Calculated properties

Formula	Symmetry	Method	Result
platinum copper germanide (Pt2CuGe4)	#166	r2SCAN meta-GGA	average atomic basin volume of platinum from Bader analysis 21.1 Å³; average atomic basin volume of copper from Bader analysis 13.0 Å³; average atomic basin volume of germanium from Bader analysis 16.3 Å³
HfZrZn2	P4/mmm	r2SCAN meta-GGA	average atomic basin volume of hafnium from Bader analysis 17.1 Å³; average atomic basin volume of zirconium from Bader analysis 16.4 Å³; average atomic basin volume of zinc from Bader analysis 19.2 Å³
intermetallic Sc5Hf2Zr5	#2	r2SCAN meta-GGA	average atomic basin volume of scandium from Bader analysis 14.5 Å³; average atomic basin volume of hafnium from Bader analysis 34.7 Å³; average atomic basin volume of zirconium from Bader analysis 28.2 Å³
Ti10PtSb5	I422	r2SCAN meta-GGA	average atomic basin volume of titanium from Bader analysis 12.6 Å³; average atomic basin volume of platinum from Bader analysis 25.7 Å³; average atomic basin volume of antimony from Bader analysis 27.8 Å³
RbSrIrH6	F-43m	r2SCAN meta-GGA	average atomic basin volume of rubidium from Bader analysis 23.7 Å³; average atomic basin volume of strontium from Bader analysis 20.6 Å³; average atomic basin volume of iridium from Bader analysis 19.6 Å³; average atomic basin volume of hydrogen from Bader analysis 10.0 Å³
Ba6ZnGa2	Immm	r2SCAN meta-GGA	average atomic basin volume of barium from Bader analysis 41.0 Å³; average atomic basin volume of zinc from Bader analysis 58.6 Å³; average atomic basin volume of gallium from Bader analysis 43.8 Å³
Y4RuCu	C2/c	r2SCAN meta-GGA	average atomic basin volume of yttrium from Bader analysis 21.3 Å³; average atomic basin volume of ruthenium from Bader analysis 31.6 Å³; average atomic basin volume of copper from Bader analysis 36.1 Å³
C18H22N4O6	#2	r2SCAN+rVV10	average atomic basin volume of carbon from Bader analysis 8.5 Å³; average atomic basin volume of hydrogen from Bader analysis 5.1 Å³; average atomic basin volume of oxygen from Bader analysis 17.3 Å³; average atomic basin volume of nitrogen from Bader analysis 15.1 Å³
cesium thorium sulfide (Cs2Th2S5)	#64	r2SCAN+rVV10	average atomic basin volume of cesium from Bader analysis 36.8 Å³; average atomic basin volume of thorium from Bader analysis 20.2 Å³; average atomic basin volume of sulfur from Bader analysis 29.3 Å³
C10H10BiBr5N2	#2	r2SCAN+rVV10	average atomic basin volume of nitrogen from Bader analysis 13.3 Å³; average atomic basin volume of hydrogen from Bader analysis 4.8 Å³; average atomic basin volume of bismuth from Bader analysis 22.1 Å³; average atomic basin volume of carbon from Bader analysis 10.6 Å³; average atomic basin volume of bromine from Bader analysis 39.8 Å³
ZrNiPd2	P4/mmm	r2SCAN meta-GGA	average atomic basin volume of zirconium from Bader analysis 12.4 Å³; average atomic basin volume of nickel from Bader analysis 13.3 Å³; average atomic basin volume of palladium from Bader analysis 17.2 Å³
cobalt platinum antimonide (Co2PtSb6)	#162	r2SCAN meta-GGA	average atomic basin volume of cobalt from Bader analysis 13.5 Å³; average atomic basin volume of platinum from Bader analysis 23.6 Å³; average atomic basin volume of antimony from Bader analysis 24.1 Å³
intermetallic ZrTi2Cu	#71	r2SCAN meta-GGA	average atomic basin volume of zirconium from Bader analysis 17.8 Å³; average atomic basin volume of titanium from Bader analysis 16.0 Å³; average atomic basin volume of copper from Bader analysis 19.7 Å³
Sr3PdGa3Ge2	P-62m	r2SCAN meta-GGA	average atomic basin volume of strontium from Bader analysis 18.7 Å³; average atomic basin volume of palladium from Bader analysis 25.0 Å³; average atomic basin volume of gallium from Bader analysis 21.9 Å³; average atomic basin volume of germanium from Bader analysis 30.3 Å³
intermetallic Y6Mg23Ga	#225	r2SCAN meta-GGA	average atomic basin volume of yttrium from Bader analysis 21.4 Å³; average atomic basin volume of magnesium from Bader analysis 24.7 Å³; average atomic basin volume of gallium from Bader analysis 38.0 Å³
CaLaCuFeO6	Pc	r2SCAN+U	average atomic basin volume of calcium from Bader analysis 11.5 Å³; average atomic basin volume of lanthanum from Bader analysis 16.9 Å³; average atomic basin volume of copper from Bader analysis 7.7 Å³; average atomic basin volume of iron from Bader analysis 6.5 Å³; average atomic basin volume of oxygen from Bader analysis 11.7 Å³